- monoclinic ZrMgNa2Te4 (No. 10): HISS V/N 29.0 A^3/atom
- orthorhombic Zr2WHfC4 (No. 47): optB88-vdW (remark: doubtful: it includes the strain energy of another functional's geometry) formation enthalpy -0.76 eV/atom
- orthorhombic InB3Sb2As2 (No. 38), -1.5% biaxial strain in the (001) plane: TM (remark: doubtful: it relaxed to a cell whose proportions differ from the given one's by over 8%) V/N 18.4 A^3/atom
- rhombohedral Zn2Cd2S3Te (No. 160), -2% biaxial strain in the (0001) plane: MACE-MPA-0 (machine-learned potential) (remark: without LO-TO splitting) top zone-centre optical mode 305 cm-1
- orthorhombic Ni4TaHfSi4 (No. 65), at 5 GPa: PET-OMAD-S (machine-learned potential) (remark: without LO-TO splitting) top zone-centre optical mode 567 cm-1
- tetragonal ZnMgSr (No. 129): DFT (PBEsol) (remark: without LO-TO splitting) top zone-centre optical mode 228 cm-1
- rhombohedral TlCdPSe (No. 160), on the lattice of CdInPSe: DFT (PBEsol) computed energy band gap 0.00 eV
- rhombohedral LaSrPSe (No. 160), +1.6% biaxial strain in the (0001) plane, other dimensions held: revM06 computed lowest direct band-gap energy E_dir 3.364 eV
- trigonal VZrI6 (No. 162), at 8 GPa: mBEEF (remark: not the ground state) net spin moment 0.38 μB/atom
- rhombohedral MoSn2SiO6 (No. 146): rVV10 density of states within about 0.4 eV of the Fermi energy 0.318 states/eV per atom, spin polarization ratio near the Fermi energy 98.31 %, largest local magnetic moment (spin contribution) 1.223 Bohr magnetons
- monoclinic FrBrCl (No. 12), at 3 GPa: DFT (PBEsol) V/N 34.7 A^3/atom
- orthorhombic AgSb (No. 38): r2SCAN+SOC computed energy band gap 0.00 eV
- hexagonal Ag2Ba2AsP (No. 187): DFT (r2SCAN) lowest optical-branch frequency at the BZ center (negative for an imaginary mode) 67.94 cm-1
- monoclinic Sn4S2TeSe (No. 6): hybrid DFT (HSE06) (remark: doubtful: it includes the strain energy of another functional's geometry) mixing enthalpy with respect to Pmn21 Sn2STe and Pmn21 Sn2SSe 4.171 meV atom⁻¹
- monoclinic HfSn2SiO8 (No. 12): DFT (LDA) computed energy band gap 2.63 eV
- rhombohedral ReCaF6 (No. 148), -2% biaxial strain in the (11-20) plane: PET-OMat-S (machine-learned potential) (remark: without LO-TO splitting) top zone-centre optical mode 629 cm-1
- rhombohedral PtTi4 (No. 166): DFT (LDA) V/N 15.1 A^3/atom
- zeta′-SnAu5, +1.5% uniaxial strain along [0001], other dimensions held: DFT (r2SCAN) density of states within about 0.2 eV of the Fermi energy 0.265 states/eV per atom
- tetragonal V3TaP2 (No. 107): HSE12s density of states within about 0.2 eV of the Fermi energy 0.398 states/eV per atom
- tetragonal Cu2MgSiS4 (No. 121), +1.5% biaxial strain in the (001) plane: DFT (r2SCAN) lowest optical-branch frequency at the BZ center (negative for an imaginary mode) 86.39 cm-1, orientationally averaged electronic relative permittivity εr,∞ 6.052, long-wavelength refractive index n∞ averaged over polarisation directions 2.460, birefringence (ne − no) 0.057
- Ca2Bi2O7 (P-1): DFT (PBEsol) incompressibility 72 GPa
- rhombohedral RbSbTe2 (No. 160): DFT (PBEsol) incompressibility 28 GPa
- Ga3AlN4 (I-42m), +2.4% biaxial strain in the (001) plane: DD-RSH-CAM computed energy band gap 3.77 eV; vs observed: Al0.25Ga0.75N (alloy, amorphous): optical gap = 4.1 eV (film, from transmission cutoff near 300 nm, UV-visible transmission)
- rock-salt gallium(III) nitride (No. 225), +2% uniaxial strain along [001]: hybrid DFT (HSE06) computed lowest direct band-gap energy E_dir 3.842 eV; vs observed: unstrained GaN (hexagonal, P63mc): band gap = 3.36 eV (300 K)
- CoGaGe (F-43m): hybrid DFT (HSE06) (remark: without LO-TO splitting) top zone-centre optical mode 232 cm-1
- rhombohedral Ca3Sb2S4Te2 (No. 166), -1.5% biaxial strain in the (0001) plane: SCAN+rVV10 computed lowest direct band-gap energy E_dir 1.318 eV
- monoclinic Ag2SiS3 (No. 15): PET-OMat-S (machine-learned potential) formation enthalpy -0.30 eV/atom
- tetragonal Co4CuFeSc2C2 (No. 139), at 4 GPa: DFT (r2SCAN) density of states within about 0.2 eV of the Fermi energy 0.555 states/eV per atom
- tetragonal CuPt2W (No. 123): HISS+SOC density of states within about 0.2 eV of the Fermi energy 0.278 states/eV per atom, mean carrier speed at the Fermi energy 7.435 10⁵ m/s, VRH shear modulus G 123.1 GPa, VRH-averaged elastic modulus E 316.9 GPa, elastic modulus C11 467.9 GPa, elastic modulus C12 120.1 GPa
- Hf3InN (Cmcm): HSE12 V/N 17.7 A^3/atom
- zinc-blende SiGe (F-43m), +2.25% uniaxial strain along [110], other dimensions held: WC elastic strain energy 5.326 meV atom⁻¹, longitudinal stress in uniaxial tension (+) or compression (−) 3.481 GPa
- rhombohedral ZnCd2BeTe4 (No. 160): DFT (PBEsol) formation enthalpy -0.32 eV/atom